Calculated properties

PBEsol ΔSCF on r2SCAN geometries predicts that a Zr atom (bonded to 7 O at 2.06 to 2.43 Å and 1 N at 2.82 Å; 2.9 Å into the amorphous ZrO2 from the electrode's outer plane) in a stack of TiN(001)/a-ZrO₂/TiN(001) MIM structure (remark: atoms' shifts narrowly missed their lab check; one small model of the interface; the stack has a lower, rebuilt form; a final state screened by an electron from the metal, up to 1 eV under the poorly screened one; the oxide's binding energies are probably too high) has a Fermi-referenced Zr 3d binding energy of the solid minus the vacuum-referenced value for ZrF₄ gas of -8.42 eV.

r2SCAN ΔSCF predicts that a Zr atom (bonded to 7 O at 2.06 to 2.40 Å; 4.8 Å into the amorphous ZrO2 from the electrode's outer plane) in a stack of a-ZrO₂ with Pt(111) top and bottom electrodes (remark: atoms' shifts narrowly missed their lab check; one small model of the interface; the oxide's binding energies are probably too high) has a Fermi-referenced Zr 3d binding energy of the solid minus the vacuum-referenced value for ZrF₄ gas of -9.63 eV.